Crystal  Case  Theory  Remark  ⁷¹Ga quadrupole coupling C_Q (eQV_zz/h) [MHz]
low-density non-crystalline InGaZnO4 (mass density 5.24 g/cm³)  Ga atom (bonded to 4 O; 2.79 Å from the defect) at an O vacancy with one H 2.5 Å away (charge -1; as H on metal; the missing O was bonded to 2 In and 2 Zn; the metals nearest to the vacant site are In at 1.7 Å, Zn at 1.8 Å, In at 2.1 Å, Zn at 2.3 Å and Ga at 3.4 Å)  LAK on r2SCAN geometries  such values missed their lab check; a learned potential made the glass; it may ionize in a larger cell; metals trap two of the electrons, and in HSE06 such forms are almost never as stable as charge +1  15.3